N vacancy with 2 H atoms added near the interface between Si₃N₄ and the polar faces of GaN, amorphous Si₃N₄ on GaN(0001) (Ga face), interface no. 1, 5.1 Å from the interface into the Si₃N₄ by TASK (remark: one site in one model; shallow levels aren't counted; the passivant doesn't stay bonded at the defect; includes a wider rearrangement of the stack) -> stable charge state at the VBM of GaN 3 e, q(EF = E_CBM), GaN 1 e